Computed values

According to r²SCAN+U shifted to the HSE06 gap, Mn5(HAsO4)2(AsO4)2·4H2O in C2/c, No. 15 has a zero-frequency electronic refractive index of 1.71, a high-frequency relative permittivity of 2.94, a n at 589 nm of 1.74, an optical birefringence (λ → ∞) of 0.009, a Δn at 589 nm of 0.010 and a reciprocal dispersive power of 45. When it is measured, the refractive index is 1.713 (villyaellenite, at 589 nm, least principal value). At the r²SCAN+U shifted to the HSE06 gap level, F5Mn3O in P-1, No. 2 shows a zero-frequency electronic refractive index of 1.96, a high-frequency relative permittivity of 3.83, a n at 589 nm of 2.24, an optical birefringence (λ → ∞) of 0.627, a Δn at 589 nm of 2.504 and a direct absorption onset at α = 1 μm⁻¹ of 1.77 eV.